Computed values

According to r2SCAN meta-GGA, CuPbF$_{6}$ in P$\bar{3}$ (remark: doubtful) has a net magnetic moment μ of 0.14 Bohr magnetons per atom.
According to PET-OMAD-S (machine-learned potential), MoPd$_{4}$Ag in Pmmm (+2.4% biaxial strain parallel to (010)) has an average volume per atom of 15.2 Å³ per atom.